Within HSE06 on r2SCAN geometries, a recoiling N atom in Si3N4 (β-Si3N4 structure, off the threefold axes, bonded to 3 Si, 182-atom cell at 0 K, kicked about 3° off the line of one of its bonds, towards that neighbour, 3° from pointing at a bonded neighbour, 90° from the c axis, on a line that passes 0.1 Å from the Si atom 1.7 Å ahead, one trajectory after a recoil of 46.9 eV) (remark: not checked against measurements) is found to have a stored energy of the relaxed damage of 10.11 eV. A recoil event initiated on the nitrogen sublattice of AlN [P63mc, No. 186] (wurtzite, PKA bonded to 4 Al, 192-atom supercell at 0 K, recoil direction [0.45 -1 0.55 0.56], 32° from the direction to a bonded neighbor, impact parameter 1.0 Å with the Al atom 1.6 Å ahead, single trajectory at a PKA energy of 22.6 eV) was studied in PBEsol on r2SCAN geometries (remark: not checked against measurements), where its stored energy of the relaxed damage equals 8.74 eV. Within r2SCAN molecular dynamics, a recoil event initiated on the germanium sublattice of SiGe [F-43m, No. 216] ([0.75 0.4 1] knock-on in a 144-atom cell at 0 K, 4-fold coordinated by Si, launched 54° from the vector to a bonded neighbour, initial line of flight passing 1.3 Å from the Ge atom 3.7 Å ahead) (remark: not checked against measurements; may depend on the cell's size, as an interstitial ended nearer an image of its vacancy) is found to have a total formation energy of the relaxed defects left by a recoil of 24.8 eV of 6.66 eV. A recoil event initiated on the silicon sublattice of SiC [P63mc, No. 186] (polytype 4H, site: one of the inequivalent positions, coordination: 4 C, cell: 192 atoms at 0 K, recoil: ≈3° off a bond axis and away from that neighbor, angle to closest bond direction: 69°, angle to c: 69°, impact parameter: 1.6 Å to C lying 3.2 Å ahead, recoil energy: 24.8 eV, one run) was studied in PBEsol on r2SCAN geometries (remark: not checked against measurements), where its stored energy of the relaxed damage equals 13.67 eV. A recoil event initiated on the oxygen sublattice of Al2O3 (corundum structure, PKA coordinated by 4 Al, 190-atom supercell at 0 K, recoil direction [-0.57 1 -0.43 -0.25], 48° from the direction to a bonded neighbor, impact parameter 1.1 Å with the O atom 4.5 Å ahead, single trajectory, PKA energy 32.6 eV) was studied in HSE06 on r2SCAN geometries (remark: not checked against measurements), where its stored energy of the relaxed damage equals 11.11 eV.